Calculated properties

We ran rev-vdW-DF2 on the band of the rock of CH3 bonded to C (mixed with the C-C stretch of CH3 bonded to C; the 2nd highest in wavenumber of 3 such; 3 modes per cell) at the reacting site after the step N-H* + Hf(NEtMe)4 → N-Hf(NEtMe)3* + HNEtMe on low-cristobalite SiO2(101) (NH2 coverage: 4.9 nm⁻²) (1.6 nm² per periodic cell) (remark: such values missed their lab check in r2SCAN+rVV10; one of several forms of this termination; the product may have lower forms) and found that its intensity-weighted centroid of the harmonic frequencies is 1044 cm^-1. When the band of the symmetric N-C stretch of CH3 bonded to N (the lower in wavenumber of 2 such; one mode per cell) at the reacting site after the step SiMe2(NMe2)2 → SiMe2(NMe2)* + NMe2* on bare monoclinic HfO2(-111) (1.3 nm² cell) is calculated with DFT (PBEsol) (remark: such values missed their lab check in r2SCAN+rVV10; the product may have lower forms), the harmonic frequency is 926 cm^-1.